Simulation summary

Crystal & System & Method & Remark & (+1/-1) charge transition level above the VBM of 4H-SiC [eV] \\
\hline
near-interface Si vacancy, SiO2 on the polar faces of 4H SiC, model no. 4 & in 4H-SiC, 6.4 Å from C-face SiO2/4H-SiC(000-1) interface 2, site coordinated by 4 C & r2SCAN & one site in one model; a metastable level in HSE06; the defect moves or rebonds away from this site; the same calculation in HSE06 missed its lab check & 1.42 \\